Task: estimate the PET-OMat-S (machine-learned potential) result for a sheet of CdH2O2.
Answer: lowest q = 0 optical phonon frequency ν_opt (minus sign if imaginary) 205.6 1/cm

Task: estimate the PET-MAD-S 1.6 (machine-learned potential) result for trigonal CaTiMoO6 (space group #149).
Answer: lowest q = 0 optical phonon frequency ν_opt (minus sign if imaginary) -160.6 1/cm

Task: estimate the GGA-PBE result for a two-dimensional (2D) nanosheet of BiSbS3.
Answer: lowest q = 0 optical phonon frequency ν_opt (minus sign if imaginary) 44.41 1/cm

Q: What does vdW-DF give for rhombohedral Al4C3 (space group R-3m)?
A: The lowest q = 0 optical phonon frequency ν_opt (minus sign if imaginary) is 172.5 1/cm.

Q: What does GGA-PBEsol give for NbSiC2 (space group R3m)?
A: The lowest q = 0 optical phonon frequency ν_opt (minus sign if imaginary) is 136.7 1/cm.

Task: estimate the PET-OMAD-S+D3(BJ) (machine-learned potential) result for trigonal Sn3TiS2Se6 (space group #164).
Answer: lowest q = 0 optical phonon frequency ν_opt (minus sign if imaginary) 23.79 1/cm

Task: estimate the GGA-PBE result for rhombohedral InBN2 (space group #160).
Answer: lowest q = 0 optical phonon frequency ν_opt (minus sign if imaginary) 104.8 1/cm

Q: What does GFN1-xTB (tight binding) give for Si5Ge3 (space group P-43m) (at 1 GPa)?
A: The lowest q = 0 optical phonon frequency ν_opt (minus sign if imaginary) is 75.71 1/cm.

Q: What does r²SCAN+D3(BJ) give for tetragonal HgBr (space group #139)?
A: The lowest q = 0 optical phonon frequency ν_opt (minus sign if imaginary) is 35.95 1/cm.

Q: What does PET-MAD-S 1.6 (machine-learned potential) give for Ta2MoGa (space group Fm-3m)?
A: The lowest q = 0 optical phonon frequency ν_opt (minus sign if imaginary) is 101.3 1/cm.

Q: What does optB88-vdW give for hexagonal Na3Sb (space group #194)?
A: The lowest q = 0 optical phonon frequency ν_opt (minus sign if imaginary) is 46.97 1/cm.

Task: estimate the r²SCAN result for FeB-type TiSi (+3% uniaxial strain along [010]).
Answer: lowest q = 0 optical phonon frequency ν_opt (minus sign if imaginary) 175.5 1/cm

Q: What does MACE-MPA-0 (machine-learned potential) give for tetragonal Ba2CuCl4I2 (space group #139)?
A: The lowest q = 0 optical phonon frequency ν_opt (minus sign if imaginary) is -29.77 1/cm.

Task: estimate the GGA-PBEsol result for orthorhombic BaSrZr2O6 (space group #38).
Answer: lowest q = 0 optical phonon frequency ν_opt (minus sign if imaginary) -29.70 1/cm, average ε∞ 4.782 and n_avg (long-wavelength limit, mean over directions) 2.187

Q: What does GGA-PBE give for trigonal CdZnSe2 (space group #156)?
A: The lowest q = 0 optical phonon frequency ν_opt (minus sign if imaginary) is 41.40 1/cm.

Task: estimate the GGA-PBE result for cubic CsSnBr3 (space group #221) (-1% uniaxial strain along [110]).
Answer: lowest q = 0 optical phonon frequency ν_opt (minus sign if imaginary) -34.47 1/cm

Task: estimate the GFN1-xTB (tight binding) result for SiGe (space group P63mc) (-4.5% biaxial strain in the (11-20) plane, other dimensions held).
Answer: lowest q = 0 optical phonon frequency ν_opt (minus sign if imaginary) 37.74 1/cm

Q: What does PET-OMat-S (machine-learned potential) give for Ru2Co3Si10 (space group R-3m)?
A: The lowest q = 0 optical phonon frequency ν_opt (minus sign if imaginary) is 61.35 1/cm.

Q: What does SevenNet-0 (machine-learned potential) give for trigonal Zr2AgCu3 (space group #156)?
A: The lowest q = 0 optical phonon frequency ν_opt (minus sign if imaginary) is 45.07 1/cm.

Task: estimate the r²SCAN result for hexagonal TiGe (space group #186) (on the lattice of SnGe).
Answer: lowest q = 0 optical phonon frequency ν_opt (minus sign if imaginary) 63.68 1/cm

Task: estimate the r²SCAN+D3(BJ) result for monoclinic TaOBr3 (space group #12).
Answer: lowest q = 0 optical phonon frequency ν_opt (minus sign if imaginary) 29.17 1/cm

Task: estimate the PET-MAD-S 1.6 (machine-learned potential) result for In2AsSb (space group P-4m2) (on the lattice of In2PSb).
Answer: lowest q = 0 optical phonon frequency ν_opt (minus sign if imaginary) 41.28 1/cm

Q: What does PBE+D3(BJ) give for monoclinic TiCl4 (space group #13)?
A: The lowest q = 0 optical phonon frequency ν_opt (minus sign if imaginary) is 46.27 1/cm, the average ε∞ is 3.982 and the n_avg (long-wavelength limit, mean over directions) is 1.995.

Q: What does PET-OMat-S (machine-learned potential) give for orthorhombic MnPtTe2 (space group #44)?
A: The lowest q = 0 optical phonon frequency ν_opt (minus sign if imaginary) is 44.79 1/cm.

Task: estimate the PET-MAD-S 1.6 (machine-learned potential) result for Pb3Si7 (space group R3m).
Answer: lowest q = 0 optical phonon frequency ν_opt (minus sign if imaginary) 31.89 1/cm

Task: estimate the GGA-PBEsol result for CuPt-ordered InGaP2 (space group #160).
Answer: lowest q = 0 optical phonon frequency ν_opt (minus sign if imaginary) 62.98 1/cm

Q: What does r²SCAN+D4 give for alpha′-Ag3In (space group Pm-3m) (+1.6% biaxial strain in the (111) plane)?
A: The lowest q = 0 optical phonon frequency ν_opt (minus sign if imaginary) is 87.22 1/cm.

Q: What does MACE-MPA-0 (machine-learned potential) give for rhombohedral Pb3Mg2S4Se (space group #160)?
A: The lowest q = 0 optical phonon frequency ν_opt (minus sign if imaginary) is 29.68 1/cm.

Task: estimate the PET-OMAD-S (machine-learned potential) result for trigonal B3NPAs (space group #156).
Answer: lowest q = 0 optical phonon frequency ν_opt (minus sign if imaginary) 154.8 1/cm

Q: What does LDA give for a sheet of TaTe2?
A: The lowest q = 0 optical phonon frequency ν_opt (minus sign if imaginary) is 106.8 1/cm.

Task: estimate the LDA result for hexagonal-diamond Ge (space group P63/mmc) (-2.4% biaxial strain in the (0001) plane).
Answer: lowest q = 0 optical phonon frequency ν_opt (minus sign if imaginary) 54.78 1/cm

Q: What does GGA-PBEsol give for a two-dimensional (2D) nanosheet of SnS2 (+3% biaxial strain in its plane)?
A: The lowest q = 0 optical phonon frequency ν_opt (minus sign if imaginary) is 194.1 1/cm.